Computed values

DFT-PBEsol predicts that ZrWAg in P4/nmm has an intrinsic resistivity at 300 K of 20.8 uOhm cm.
DFT-PBEsol predicts that VTa2 in P-3m1 (on the lattice of VMo2) has an intrinsic resistivity at 300 K of 17.2 uOhm cm.
DFT-PBEsol predicts that Ge$_{2}$Rh in Pnnm, orthorhombic has an intrinsic resistivity at 300 K of 24.4 uOhm cm.
DFT (r2SCAN) gives Ag$_{2}$InLaSi in I4mm, tetragonal an intrinsic resistivity at 300 K of 19.6 uOhm cm.
DFT (r2SCAN) gives WNb2Al in P4/mmm an intrinsic resistivity at 300 K of 33.6 uOhm cm.
DFT (r2SCAN) gives MoP$_{4}$Ta$_{2}$W in Pmm2, orthorhombic an intrinsic resistivity at 300 K of 32.2 uOhm cm.
DFT (r2SCAN) predicts that In$_{3}$SnSr$_{2}$ in Cm, monoclinic has an intrinsic resistivity at 300 K of 74.5 uOhm cm.
DFT (r2SCAN) predicts that Pt$_{2}$SrTa$_{2}$ in I4/mmm, tetragonal has an intrinsic resistivity at 300 K of 15.7 uOhm cm.